Simulation summary

hydroxylated monoclinic HfO₂(-111) surface (2.3 terminal OH/nm², 2.3 bridging OH/nm²), surface Hf atom (bonded to 6 O, and to O of the adsorbate; 1.9 Å below the adsorbate-free surface's top heavy atom) beside reacted SOCl2 (split into ClOS (on Hf and O) and Cl (on Hf)), adsorbed at a surface density of 0.76 × 10¹⁴ per cm² by r²SCAN ΔSCF on r²SCAN+rVV10 geometries (remark: its lab check passed, but had no case like this; other products may be lower; less sure for a transition metal in a compound) -> ΔBE(Hf 4f7/2) vs. the substrate peak 0.15 eV, Hf 4f7/2 core-level shift excluding final-state screening, relative to the same line of the substrate 0.09 eV, final-state component of the Hf 4f7/2 CLS (referenced to the substrate line) 0.06 eV